Simulation summary

Compound, Symmetry, Functional, Remark, Energy of mixing from TaNb2Mo5 and TaTi2Mo5 in the I4/mmm structure [meV/atom]
Mo5NbTiTa, No. 42, r2SCAN+SOC, doubtful: it includes the strain energy of another functional's geometry, -10.30